crystal, space group, system, method, remark, result
reaction [Hg(C2H7NO)(H2O)3]²⁺ + C2H7NO ⇌ [Hg(C2H7NO)2]²⁺ + 3 H2O in aqueous solution, -, "ligand, in any protonation state: ethanolamine", r²SCAN-D4/SMD//B3LYP-D4 with 12 explicit outer waters, the same calculation in ωB97M-V/SMD missed its lab check; the method's mean absolute error on like measurements is 2.9 log units, log K for binding at 25 °C 8.7
"HBr* → Br* + H* elementary step on the (112) facet of tetragonal MoSi2 (Si termination, 6.5 Br/nm² precoverage)", -, 1.24 nm² surface supercell, rev-vdW-DF2, this method missed its lab check on clean surfaces' barriers; the layer has a lower arrangement that the search missed; the surface itself rearranges, "E_TS − E(gas-phase reactant) 0.13 eV; ΔΔE_TS (covered − clean, each vs. gas phase) 0.39 eV"
surface reaction SiH2OC(CH3)(CHC(CH3)(O))_ads → acac_ads + SiH2_ads on Ru(10-11), -, acac: acetylacetonate, r²SCAN+rVV10//rev-vdW-DF2, not checked against measurements, ΔE_r (each adsorbed species calculated separately) -0.81 eV
bare bixbyite Y2O3(111), -, "ligand transfer O* + BF3 → O-BF2* + F*, which hands F to a top Y atom (originally bonded to 5 O), 1.94 nm² cell", RPBE//r²SCAN+rVV10, not checked against measurements, reactant adsorption energy before reaction (negative means binding) -1.99 eV
monoclinic HfO2, P21/c, "F on O's site next to Sc on Hf's site, charge -1, spin 1/2, on the O site with 3 Hf at a mean 2.08 Å, about C1 symmetry, nucleus: Hf with 6 O at 2.07 to 2.28 Å and 1 F at 2.19 Å, with the most spin", PBEsol on HSE06 geometries, "hardly checked against measurements for such a metal; the orbital term is left out, and may be large; the isotropic part lacks core polarization", ¹⁷⁷Hf isotropic hyperfine parameter a_iso 3.51 MHz; axial part (A∥ − A_iso)/2 of the ¹⁷⁷Hf hyperfine tensor 6.24 MHz
amorphous gallium-zinc oxide (5:1 Ga:Zn), -, "O atom (bonded to 3 Ga; 3.75 Å from the defect) at an O vacancy holding two H (charge 0; as two H on metals; the missing O was bonded to 3 Ga; nearest metals Ga at 1.7 Å, Ga at 1.9 Å, Ga at 2.1 Å, Zn at 2.9 Å and Ga at 3.0 Å)", LAK on r²SCAN geometries, such values missed their lab check; a learned potential made the glass, C_Q(¹⁷O) 4.88 MHz
CH3OH* → CH2OH* + H* on Ir(111) precovered with 2.9 CH2CHCH2/nm², -, 1.03 nm² surface supercell, rev-vdW-DF2, this method missed its lab check on clean surfaces' barriers, transition-state energy relative to the adsorbed reactant 0.81 eV; reverse activation energy relative to the separately adsorbed products 0.92 eV; E_TS − E(gas-phase reactant) 0.30 eV
a-In–Ga–Zn–O with cation ratio In:Ga:Zn = 2:3:1, -, "O atom (bonded to 3 In; to 3 In and 1 Zn without the defect; 3.38 Å from the defect) at an O vacancy with one H 2.9 Å away (charge -1; as H on metal; the missing O was bonded to 2 In and 2 Ga; the metals nearest to the vacant site are Zn at 0.9 Å, In at 2.2 Å, In at 2.4 Å, Ga at 2.6 Å and Zn at 3.4 Å)", LAK on r²SCAN geometries, "such values missed their lab check; a learned potential made the glass; metals trap two of the electrons, and in HSE06 such forms are almost never as stable as charge +1", C_Q(¹⁷O) 5.47 MHz
AlN(10-10) fully covered with Al–OH and N–H groups (one adsorbate per top-layer Al or N), -, "band of the Al-O stretch of OH bonded to Al (2 modes per cell) at the reacting site after the step O-H* + MoO2Cl2 → O-MoO2Cl* + HCl, 0.9 nm² supercell", GGA-PBEsol, the product may have lower forms, ω_harm (intensity-weighted mean) 752 cm^-1
gaseous MgO, -, name: magnesium monoxide, G0W0@ωB97X-D3(BJ)//ωB97X-D3(BJ), spin-contaminated, "binding energy of occupied level 1 counted down from the HOMO, degenerate levels counted once 7.9 eV"
decomposition of adsorbed Mo(C6H6)2 to adsorbed Mo(C6H6) and adsorbed C6H6 on Mo(110) with 4.6 preadsorbed O atoms per nm², -, 1.75 nm² surface supercell, RPBE//rev-vdW-DF2, "the path may rise further; any barrier to entering the layer is left out; only an estimate, as no saddle converged", E_TS − E(gas-phase reactant) 0.86 eV
Ta4N5, I4/m, Rh on Ta's site, optB86b-vdW on r²SCAN geometries, not checked against measurements, dissolution energy of Rh with elemental bulk Rh and Ta as reference states 4.78 eV